Calculated properties

Compound & Space group & Case & Method & Remark & Substitution energy [eV] \\
\hline
beta′-Mg9Si5 & - & point defect Ru_Si (site 1 of 3), site fraction 1/10 & HSE06 & - & 1.97 \\
wurtzite-stannite Cu2ZnGeS4 & Pmn21 & Pb substituting for Cu, 1 in 8 & PBEsol & - & 1.82 \\
beta-HgS & F-43m & Si substituting for Hg, 1 in 27 & BEEF-vdW & doubtful & -0.79 \\
BaPdZnSb2 & Cmme & point defect Bi_Sb (4-fold site), site fraction 1/12 & PET-MAD-S 1.6 (machine-learned potential) & - & 0.32 \\
Ag3BiSe4 & I-42m & Hg substituting for Ag (site 1 of 2), 1 in 12 & HSE06 & - & -0.32 \\
Sn2Ge4SeTe5 & P3m1 & Bi substituting for Sn (3-fold site), 1 in 6 & HSE06 & doubtful: it includes the strain energy of another functional's geometry & 0.96 \\
PtCu5 & Cm & Au substituting for Cu (site 5 of 5), 1 in 30 & PBEsol & - & 0.21 \\
A15 Nb3Al & Pm-3n & point defect Cr_Al, site fraction 1/16 & r2SCAN+rVV10 & - & 1.07 \\
CaF2-type NiSi2 & - & point defect Ir_Si, site fraction 1/16 & LDA & doubtful: it includes the strain energy of another functional's geometry & 0.39 \\
Ni2AuSn4 & R-3m & Zn substituting for Au, 1 in 4 & HSE06 & doubtful & 0.37 \\
LaRhC2 & P41 & point defect Pd_Rh, site fraction 1/8 & HSE06 & - & 0.68 \\
LiCa3SbO6 & R-3c & point defect Sn_Sb, site fraction 1/4 & TPSS & doubtful: it includes the strain energy of another functional's geometry & 1.93 \\
ordered Ta1.75Nb0.25N & P3m1 & point defect C_N (site 4 of 4), site fraction 1/16 & HSE06 & - & 0.24 \\
RuCuO4 & Pnc2 & point defect Fe_Ru, site fraction 1/4 & PBEsol & doubtful & 0.02 \\
ordered Mg0.375Zn0.625S0.625Se0.375 & Pm & point defect In_Zn (site 4 of 5), site fraction 1/10 & MACE-MPA-0+D3(BJ) (machine-learned potential) & - & 0.52 \\
D019 Ti3In & P63/mmc & Si substituting for In, 1 in 6 & LDA & doubtful: it includes the strain energy of another functional's geometry & -1.30 \\